DFT results

When Sn_Mn in β-manganese dioxide (1 in every 8 substituted) is calculated with DFT-PBEsol, the density of electronic states g(E) within roughly 0.4 eV on either side of the Fermi level is 0.201 states/eV per atom, the spin polarization near the Fermi level is 7.10 %, the net spin magnetization integrated over the cell is 2.885 μ_B and the max. atomic spin moment m_s is 2.228 μ_B.
We ran DFT-PBEsol on Al3Co [Pm-3m] and found that its density of electronic states g(E) within roughly 0.4 eV on either side of the Fermi level is 0.394 states/eV per atom, its modulus of rigidity (Hill average) is 67.28 GPa, its Young's modulus (Voigt–Reuss–Hill average) is 173.4 GPa, its highest zone-center phonon frequency of the computed cell is 407.2 cm⁻¹, its mixing energy relative to Al and Co in the Fm-3m structure is -205.5 meV per atom and its VRH Poisson's ratio is 0.288.